First-principles data

| compound | space group | functional | result |
|---|---|---|---|
| ZrNi4Cd | F-43m | r2SCAN meta-GGA | average atomic basin volume of zirconium from Bader analysis 13.2 Å3; average atomic basin volume of nickel from Bader analysis 12.6 Å3; average atomic basin volume of cadmium from Bader analysis 16.0 Å3 |
| germanium monophosphide (GeP) | P-3m1, No. 164 | r²SCAN+rVV10 | average atomic basin volume of germanium from Bader analysis 17.9 Å3; average atomic basin volume of phosphorus from Bader analysis 25.8 Å3 |
| C17H14N4OS | P-1, No. 2 | r²SCAN+rVV10 | average atomic basin volume of carbon from Bader analysis 9.6 Å3; average atomic basin volume of hydrogen from Bader analysis 6.2 Å3; average atomic basin volume of oxygen from Bader analysis 19.1 Å3; average atomic basin volume of nitrogen from Bader analysis 13.4 Å3; average atomic basin volume of sulfur from Bader analysis 26.9 Å3 |
| Ba2Cu2PuSe5 | C2/m, No. 12 | r²SCAN+rVV10 | average atomic basin volume of barium from Bader analysis 26.4 Å3; average atomic basin volume of copper from Bader analysis 14.3 Å3; average atomic basin volume of plutonium from Bader analysis 19.9 Å3; average atomic basin volume of selenium from Bader analysis 31.0 Å3 |
| K3Tl2O4 | C2/c | r2SCAN meta-GGA | average atomic basin volume of potassium from Bader analysis 20.7 Å3; average atomic basin volume of thallium from Bader analysis 24.5 Å3; average atomic basin volume of oxygen from Bader analysis 18.3 Å3 |
| MgAuIn | P-62m, No. 189 | r2SCAN meta-GGA | average atomic basin volume of magnesium from Bader analysis 6.5 Å3; average atomic basin volume of gold from Bader analysis 31.4 Å3; average atomic basin volume of indium from Bader analysis 23.4 Å3 |
| Ca2ScZn3 | Cmmm, No. 65 | r2SCAN meta-GGA | average atomic basin volume of calcium from Bader analysis 15.0 Å3; average atomic basin volume of scandium from Bader analysis 13.3 Å3; average atomic basin volume of zinc from Bader analysis 29.8 Å3 |
| TiIr6Zn5 | Immm, No. 71 | r2SCAN meta-GGA | average atomic basin volume of titanium from Bader analysis 8.3 Å3; average atomic basin volume of iridium from Bader analysis 18.0 Å3; average atomic basin volume of zinc from Bader analysis 9.6 Å3 |